Calculated properties

formula & case & functional & remark & result \\
\hline
uncovered (0001) face of ruthenium & C atom (in C14H17Ru; bonded to H, 2 C and Ru, and to Ru of the surface; one of 2 alike) of the adsorbed product of the step Ru(EtCp)2 → C14H17Ru* + H* (Ru(EtCp)2 dissociates at a C-H bond of an ethyl's CH3), surface concentration Γ = 0.99 nm⁻² & PBEsol ΔSCF on r²SCAN+rVV10 geometries & its lab check passed, but had no case like this; the product may have lower forms & core-level C 1s binding energy (from the Fermi level, calibrated to one measured line) 285.14 eV \\
(101) face of alpha-cristobalite SiO$_2$ carrying 4.9 hydroxyls per square nanometre as single silanols & C atom (in C10H24MoN3; bonded to 3 H and N; one of 2 alike) of the adsorbed product of the step O-H* + Mo(NtBu)2(NMe2)2 → O-Mo(NtBu)2(NMe2)* + HNMe2, surface concentration Γ = 0.61 nm⁻² & PBEsol ΔSCF on r²SCAN+rVV10 geometries & its lab check passed, but had no case like this; the product may have lower forms & core-level C 1s binding energy (from the vacuum level of the adsorbate-free surface, calibrated to one measured line) 291.18 eV \\
Mo(110)-(2×1) with 0.5 ML of O in threefold hollow sites & C atom (bonded to H and 2 C, and to 2 Mo of the surface) of intact adsorbed (benzene)(1,3-cyclohexadiene)ruthenium, surface concentration Γ = 0.89 nm⁻² & r²SCAN ΔSCF on r²SCAN+rVV10 geometries & its lab check passed, but had no case like this; partly dissociated, with a bond stretched by over 18%; at best metastable, as a reacted form is lower & core-level C 1s binding energy (from the Fermi level, calibrated to one measured line) 284.06 eV \\
hydroxylated α-Al2O3(0001), with 15.3 bridging OH per nm² & C atom (bonded to 3 H and N; one of 8 alike) of intact adsorbed Zr(NMe2)4, coverage 0.73 per nm² & PBEsol ΔSCF on r²SCAN+rVV10 geometries & its lab check passed, but had no case like this & core-level C 1s binding energy (from the vacuum level of the adsorbate-free surface, calibrated to one measured line) 289.66 eV \\
O-covered Ir(111) (0.25 ML, fcc sites, 2×2) & C atom (in C2H5; bonded to 2 H and C, and to Ir of the surface) of reacted ZnEt2 (split into C2H5Zn (on Ir) and C2H5 (on Ir)), surface concentration Γ = 0.98 nm⁻² & PBEsol ΔSCF on r²SCAN+rVV10 geometries & its lab check passed, but had no case like this; other products may be lower & core-level C 1s binding energy (from the Fermi level, calibrated to one measured line) 282.89 eV \\
surface-hydroxylated m-HfO$_2$(-111) (2.3 OH_t and 2.3 OH_br per nm²) & C atom (bonded to 2 F and C, and to O of the surface) of intact adsorbed hexafluorobutadiene, surface concentration Γ = 0.76 nm⁻² & HSE06 ΔSCF on r²SCAN+rVV10 geometries & its lab check passed, but had no case like this; a bond of the surface opens & core-level C 1s binding energy (from the vacuum level of the adsorbate-free surface, calibrated to one measured line) 295.75 eV \\
β-Si3N4(0001) with 6.0 NH2 and 6.0 NH per nm² & C atom (in C6H19HfN4; bonded to 2 H, N and C; one of 2 alike) of the adsorbed product of the step N-Hf(NEtMe)3* + N2H4 → N-Hf(NEtMe)2(NHNH2)* + HNEtMe (earlier: Hf(NEtMe)4 binds at N-H and loses NEtMe as HNEtMe), coverage 0.67 per nm² & PBEsol ΔSCF on r²SCAN+rVV10 geometries & its lab check passed, but had no case like this; the product may have lower forms & core-level C 1s binding energy (from the vacuum level of the adsorbate-free surface, calibrated to one measured line) 289.39 eV \\
gaseous bis(tert-butylimido)bis(dimethylamido)tungsten (W(NtBu)2(NMe2)2) & C atom (bonded to 3 H and N; one of 4 alike), isolated molecular species & RPBE ΔSCF on r²SCAN+rVV10 geometries & its lab check passed, but lacked some of these elements & core-level C 1s binding energy (from the vacuum level, calibrated to one measured line) 290.77 eV; core-level C 1s binding-energy shift (relative to C bonded to 4 H in gaseous CH4) -0.07 eV \\
(100)-oriented Si$_{0.5}$Ge$_{0.5}$ in the 2×1 dimer reconstruction with one chemisorbed H at every dimer atom & C atom (in C5H13AlO; bonded to 3 H and Al; one of 2 alike) of reacted AlMe2(OiPr) (inserted into a surface Ge-Si bond), surface concentration Γ = 0.82 nm⁻² & PBEsol ΔSCF on r²SCAN+rVV10 geometries & its lab check passed, but had no case like this; one random arrangement of the alloy; other products may be lower & core-level C 1s binding energy (from the vacuum level of the adsorbate-free surface, calibrated to one measured line) 288.03 eV \\
AlN(0001) with NH$_2$ (θ = 3/4) and NH$_3$ (θ = 1/4) coadsorbed on separate top-layer Al atoms & C atom (in C4HF5; bonded to 2 F and C, and to N of the surface) of reacted hexafluorobutadiene (split into C4HF5 (with H from the slab, on N) and F (with no bond to the surface)), surface concentration Γ = 1.00 nm⁻² & HSE06 ΔSCF on r²SCAN+rVV10 geometries & its lab check passed, but had no case like this; the slab has an unscreened polarization field; the slab's own field lowers the top's lines by roughly 0.55 eV against the substrate's; other products may be lower & core-level C 1s binding energy (from the vacuum level of the adsorbate-free surface, calibrated to one measured line) 294.08 eV \\
Si(100)-(2×1):H,OH with one of each on every dimer and all OH along the same edge of the row & C atom (in C3H6O2; bonded to 2 O and C, and to Si of the surface) of reacted EtCOOH (inserted into a surface Si-Si bond), surface concentration Γ = 0.85 nm⁻² & HSE06 ΔSCF on r²SCAN+rVV10 geometries & other products may be lower & core-level C 1s binding energy (from the vacuum level of the adsorbate-free surface, calibrated to one measured line) 291.83 eV \\